{"compound": "Ge7Si", "space_group": "P3m1", "system": "Ga substituting for Ge (site 2 of 7), 14.3% Ga", "method": "DFT-r2SCAN", "remark": "doubtful", "net spin moment of the cell [μB]": 0.165, "largest spin moment on one atom [μB]": 0.050}
{"compound": "GaAl3N4", "space_group": "Cm, no. 8", "system": "neutral N-site vacancy (V_N) (site 6 of 8), 32-atom simulation cell", "method": "DFT-r2SCAN", "net spin moment of the cell [μB]": 0.996, "largest spin moment on one atom [μB]": 0.152}
{"compound": "In2GaP3", "space_group": "P3m1, no. 156", "system": "Si atom occupying a P lattice site (Si_P) (site 5 of 6), 4.17% Si doping", "method": "DFT-HSE06", "remark": "doubtful", "net spin moment of the cell [μB]": 0.000, "largest spin moment on one atom [μB]": 0.000}
{"compound": "InAl3N4", "space_group": "P3m1", "system": "neutral Al vacancy (site 1 of 3), 32-atom cell", "method": "DFT-PBEsol", "remark": "doubtful: the moment doesn't fit the electron count, so bands are partly filled on this k-mesh", "net spin moment of the cell [μB]": 1.357, "largest spin moment on one atom [μB]": 0.400}
{"compound": "ScPO4", "space_group": "I-4, no. 82", "system": "Pb atom occupying a Sc lattice site (Pb_Sc), 1-in-4 replacement", "method": "DFT-PBEsol", "net spin moment of the cell [μB]": 1, "largest spin moment on one atom [μB]": 0.160}
{"compound": "Zn3TeO6", "space_group": "R3", "system": "Fe substituting for Zn (site 1 of 3), 16.7% Fe", "method": "DFT-r2SCAN", "remark": "doubtful: the moment doesn't fit the electron count, so bands are partly filled on this k-mesh", "net spin moment of the cell [μB]": 4.113, "largest spin moment on one atom [μB]": 3.647}
{"compound": "Cd5ZnSSe5", "space_group": "P3m1, no. 156", "system": "neutral Cd-site vacancy (V_Cd) (site 3 of 5), 36-atom simulation cell", "method": "DFT-PBE", "remark": "doubtful: the moment doesn't fit the electron count, so bands are partly filled on this k-mesh", "net spin moment of the cell [μB]": 0.641, "largest spin moment on one atom [μB]": 0.076}
{"compound": "CrF3", "space_group": "R-3c, no. 167", "system": "neutral Cr self-interstitial (Cr_i), 32-atom simulation cell", "method": "SCAN", "net spin moment of the cell [μB]": 30, "largest spin moment on one atom [μB]": 3.799}
{"compound": "GeSi3O8", "space_group": "P2/m", "system": "Bi substituting for Si (site 2 of 2), 1 in 12", "method": "DFT-PBE", "net spin moment of the cell [μB]": 1, "largest spin moment on one atom [μB]": 0.142}
{"compound": "InGa3Se4", "space_group": "P3m1, no. 156", "system": "Cl atom occupying a Se lattice site (Cl_Se) (site 3 of 4), 1-in-16 replacement", "method": "PBE+D3", "remark": "doubtful", "net spin moment of the cell [μB]": 0.000, "largest spin moment on one atom [μB]": 0.000}
{"compound": "GaAl5N6", "space_group": "R3, no. 146", "system": "C atom occupying a N lattice site (C_N) (site 4 of 4), 4.17% C doping", "method": "DFT-PBEsol", "net spin moment of the cell [μB]": 0.999, "largest spin moment on one atom [μB]": 0.276}
{"compound": "GaInAsSb", "space_group": "R3m", "system": "neutral As vacancy, 28-atom cell", "method": "DFT-HSE06", "net spin moment of the cell [μB]": 1, "largest spin moment on one atom [μB]": 0.061}